Calculated properties

InGaZnO4 with an amorphous structure, O atom (bonded to 2 In and 1 Ga; to 2 In, 1 Ga and 1 Zn without the defect; 3.62 Å from the defect) at interstitial H (charge +1; as a hydroxyl; nearest metals Ga at 2.4 Å, In at 2.6 Å, Ga at 2.8 Å, Ga at 2.9 Å and Zn at 3.0 Å) by r2SCAN (remark: such values missed their lab check; a learned potential made the glass; includes a lasting rearrangement of the glass) => ¹⁷O quadrupolar coupling constant C_Q 4.92 MHz, electric field gradient asymmetry parameter 0.32